A Zn atom (bonded to 4 O; to 5 O without the defect; 2.38 Å from the defect) at an O vacancy (charge 0; the missing O was bonded to 1 In, 1 Ga and 2 Zn; nearest metals In at 1.7 Å, Ga at 1.7 Å, Zn at 2.4 Å, Zn at 2.8 Å and In at 3.6 Å) in amorphous InGaZnO4 was studied in r²SCAN (remark: not checked against measurements; a learned potential made the glass; with the core hole its sign may differ), where its initial-state Zn 1s binding-energy shift (relative to its element's mean in the defect-free film) equals -0.07 eV and its initial-state Zn 1s binding-energy shift (relative to the same atom without the defect) equals -0.10 eV.